compound  symmetry  case  method  remark  result
tetragonal Zr2CN  I41/amd  -  DFT (r2SCAN)  -  electronic density of states near the Fermi level (within about 0.2 eV) 0.227 states/eV per atom
monoclinic Mg3Te2S  Cc  at 1 GPa  DFT-PBEsol  -  total (electronic + ionic) dielectric constant 8
orthorhombic ordered Sn0.75Si0.25O2  Cmmm  -  DFT (r2SCAN)  -  G_H 118.2 GPa; E_VRH 302.5 GPa; Hill-averaged Poisson ratio 0.280; isotropic aggregate V_P 7.733 km/s; polycrystalline transverse sound velocity 4.273 km/s; θ_D from the mean sound velocity 638.3 K
tetragonal ordered Sr0.5Ca0.5O  P4/mmm  -  MS-B86bl  -  E_f -2.7 eV per atom
TiNbZn2  P4/mmm  +2% uniaxial strain along [100]  HSE12  -  lowest ω_opt(Γ) (< 0 if imaginary) 159.6 1/cm
Sc2GeSe  R-3m  -  MACE-MPA-0 (machine-learned potential)  -  E_f -1.3 eV per atom
bulk Janus 3R-MoSSe  -  -1.5% biaxial strain in the (0001) plane  PBEsol on HSE06 bands + SOC  -  electron mobility μ_e normal to the strain plane at 300 K 206.6 cm²/(V s); hole mobility at 300 K averaged over x, y and z 163.6 cm²/(V s); average μ_h in the strain plane at 300 K 191.3 cm²/(V s); μ_p normal to the strained plane at 300 K 108.2 cm²/(V s)
monoclinic CdCu2GeTeSe3  Cm  on the lattice of MgCu2GeTeSe3  DFT (r2SCAN)  -  lowest ω_opt(Γ) (< 0 if imaginary) 43.99 1/cm
SrCuGa  P4/nmm  on the lattice of SrRhGa  DFT-PBEsol  -  electronic density of states near the Fermi level (within about 0.2 eV) 0.702 states/eV per atom; directionally averaged bare plasma frequency 4.216 eV; Drude ħω_p (ab-plane component) 4.852 eV; ω_p ∥ c 2.499 eV; ⟨ρλ⟩ (orientational average) 14.19 10⁻¹⁶ Ω m²; ρλ figure of merit for basal-plane transport 10.63 10⁻¹⁶ Ω m²
Y3CuSi2Al3  P-62m  -  PET-OMAD-S (machine-learned potential)  -  atomic volume 19 Å³/atom
In5N2AsSb2  Cm  -  hybrid DFT (HSE06)  -  calculated energy gap 0.0 eV
SrNbSbO6  Cm  -  MS1  doubtful  m_e* 0.73 m_0